Simulation summary

mBJ gives AlLiS4 [P21/c] a computed band gap in mBJ of 2.57 eV.